Computed values

| Formula | Symmetry | Method | Remark | Heat of formation [eV/atom] |
|---|---|---|---|---|
| La2Au | Pnma | SG4 | doubtful: it includes the strain energy of another functional's geometry | -0.51 |